Calculated properties

Within HSE06-D3(BJ)//r2SCAN+rVV10, the etch step *GaF3 + HCl(g) → *GaF3-Cl + H (on 1 O) (HCl splitting its H-Cl bond) on fluorinated β-Ga2O3(010), with 2.9 terminal F and 8.7 bridging F per nm² (periodic slab with a lateral area of 1.37 nm²) (remark: not checked against measurements; the surface is metastable, as it has a lower form) is found to have an activation energy from the adsorbed state of 1.50 eV and a transition state energy ETS referenced to the free reactants of 0.88 eV.

Within r2SCAN+rVV10//rev-vdW-DF2, the reaction Ir(acac)3* → Ir(CH3C(O)CC(CH3)O)(acac)2* + H* on Ir(111) precovered with 15.5 Si per nm² (1.61 nm² cell, acac: acetylacetonate) (remark: the same calculation in rev-vdW-DF2 missed its lab check on clean surfaces' barriers; it binds differently on the clean surface; the clean surface's cell may differ in width) is found to have a transition-state destabilisation relative to the clean surface, both energies referenced to the gas (positive = less stable) of 1.85 eV.

Within DFT (r2SCAN), a Ga atom (bonded to 5 O; to 4 O without the defect; 2.38 Å from the defect) at interstitial H (charge +1; as a hydroxyl; nearest metals Ga at 2.4 Å, In at 2.7 Å, In at 2.8 Å, Ga at 2.9 Å and Zn at 3.0 Å) in amorphous In-Ga-Zn oxide (In:Ga:Zn = 2:1:1) (remark: not checked against measurements; a learned potential made the glass; without the cell's charged background, about 0.2 eV higher per unit of positive charge; with the core hole its sign may differ) is found to have a Ga 1s BE shift (initial state only) vs. mean Ga BE of the defect-free film of 0.53 eV and a ΔEB(Ga 1s, initial state) with respect to the same site in the defect-free cell of 0.30 eV.

Within DFT (r2SCAN), an O atom (bonded to 4 In; to 3 In without the defect; 3.35 Å from the defect) at an O vacancy (charge 0; the missing O was bonded to 1 In, 1 Ga and 2 Zn; nearest metals Ga at 1.5 Å, In at 1.9 Å, Zn at 2.2 Å, Zn at 2.5 Å and In at 3.5 Å) in amorphous InGaZnO4 (cooled at 270 K/ps) (remark: such values missed their lab check; a learned potential made the glass) is found to have a nuclear quadrupole coupling constant C_Q of ¹⁷O of 3.04 MHz and an asymmetry parameter of the nuclear quadrupole interaction of 0.35.

Within RPBE//rev-vdW-DF2, CH3CH(CH3)OH* → CH3CH(CH2)OH* + H* on Rh(111) already carrying 9.9 × 10¹⁴ CO/cm² (simulation cell of 1.01 nm² in the surface plane) (remark: any barrier to entering the layer is left out) is found to have an ETS − E(gas-phase reactant) of 2.25 eV.

An O monovacancy (V_O) in hafnon (HfSiO4) (charge -3, spin 1/2, about Cs symmetry, nucleus: Hf with 7 O at 2.09 to 2.38 Å and 1 Hf at 3.06 Å, 3.06 Å from the atom with the most spin) was studied in hybrid DFT (HSE06) (remark: hardly checked against measurements for such a metal; the state is in doubt; the orbital term is left out, and may be large; the isotropic part lacks core polarization), where its ¹⁷⁷Hf Fermi contact hyperfine interaction equals -21.4 MHz and its ¹⁷⁷Hf dipolar HFC A_dip (A∥ = A_iso + 2A_dip) equals -2.04 MHz.

Sn on Si's site next to a vacancy of Si in diamond cubic Si in Fd-3m (charge -1, spin 1/2, about C2h symmetry, nucleus: Si with 3 Si at 2.34 to 2.40 Å and 1 Sn at 2.81 Å, 3.8 Å from the atom with the most spin, mean of 2 alike) was studied in r2SCAN on HSE06 geometries (remark: sensitive to the k-mesh), where its Voronoi atomic spin population ρ equals -0.048 electrons.

A C atom (bonded to 3 H and O) of intact adsorbed MeOH on bare AlN(10-10) (coverage 1.08 per nm²) was studied in HSE06 ΔSCF on r2SCAN+rVV10 geometries (remark: not checked against measurements; at best metastable, as a reacted form is lower), where its BE(C 1s) − BE(1s of C bonded to 3 H and O in gaseous MeOH) equals -0.15 eV.

Within LC-ωPBE-D3(BJ)/SMD//B3LYP-D4, the oxidation of the Ge–Si bond in the SiGe cluster model Ge(SiH3)(OH)2-SiH3 by H2O2 in aqueous solution (2 additional explicit water molecules, 1 M etchant, stepwise oxidation) (remark: this method missed its lab check) is found to have a Gibbs free energy of the reactant complex relative to the separated reactants at 25 °C of 16.4 kJ mol⁻¹, a Gibbs energy at 25 °C of intermediate 1 (bond not yet cleaved) with respect to the infinitely separated reactants of 85.4 kJ mol⁻¹, a Gibbs energy of the second intermediate relative to the separated reactants (with the bond whole, 25 °C) of 88.8 kJ/mol, a Gibbs energy of the third transition state relative to the separated reactants (Ge-O forms, Ge-Si breaks, O-O breaks and 3 H transfers, 25 °C) of 116.8 kJ/mol and a ΔG of the product complex vs. separated reactants (25 °C) of -436.7 kJ mol⁻¹.

An N atom (bonded to 2 C and Si; one of 2 alike) of intact adsorbed SiH(NMe2)3 on surface-hydroxylated m-HfO2(-111) (2.3 OH_t and 2.3 OH_br per nm²) (adsorbed at an areal density of 0.76/nm²) was studied in HSE06 ΔSCF on r2SCAN+rVV10 geometries (remark: not checked against measurements), where its N 1s CLS (ref.: N bonded to 2 C and Si in SiH(NMe2)3 gas) equals 0.05 eV.

An O atom (bonded to 2 In and 1 Ga; 3.98 Å from the defect) at interstitial H (charge -1; as a hydroxyl; nearest metals Ga at 2.5 Å, In at 2.7 Å, Ga at 3.2 Å, In at 3.2 Å and Ga at 3.5 Å) in amorphous multicomponent oxide with In, Ga and Zn cations in a mole ratio of 2:2:1 was studied in LAK on r2SCAN geometries (remark: such values missed their lab check; a learned potential made the glass; it may ionize in a larger cell; metals trap two of the electrons, and in HSE06 such forms are almost never as stable as charge +1; includes a lasting rearrangement of the glass), where its nuclear quadrupole coupling constant C_Q of ¹⁷O equals 4.84 MHz.

Within ωB97M-V//ωB97X-D3(BJ), the gas-phase dissociative ionization e⁻ + GaMe2Ph → GaMePh + CH3⁺ + 2 e⁻ (remark: not checked against measurements) is found to have a 0 K thermochemical threshold energy of 13.03 eV.

Within r2SCAN+rVV10, NMe2Pr adsorbed on hydroxylated α-Al2O3(0001), with 15.3 bridging OH per nm² (coverage 0.73 per nm², intact) is found to have a smallest H-acceptor separation among surface-donated O-H···N hydrogen bonds of 1.97 Å.

Within DFT (r2SCAN), wurtzite AlN with Si on 2.08% of the cation sites and C on 2.08% of the anion sites (stress-free, one quasi-random Al47SiCN47 cell) is found to have an ε⊥^S (static, E ⊥ c) of 7.85 and a static dielectric constant along c at fixed strain of 9.29.

A Zn atom (bonded to 4 O at 1.95 to 2.06 Å) in amorphous GaZnO_x (Ga/Zn = 1/5) (sample 1, generated by quenching, no defect introduced) was studied in DFT (r2SCAN) (remark: such values missed their lab check; a learned potential made the glass), where its ⁶⁷Zn C_Q equals 15.6 MHz and its asymmetry parameter of the nuclear quadrupole interaction equals 0.75.

P_S in free-standing monolayer Janus 2H-MoSSe was studied in dielectric-dependent range-separated hybrid r2SCAN (remark: such values missed their lab check), where its charge-state transition level (0/-1) referenced to the VBM equals 1.14 eV, its charge-state transition level (0/-1) under the CBM equals 1.45 eV and its (0/-1) transition level referenced to vacuum equals -5.20 eV.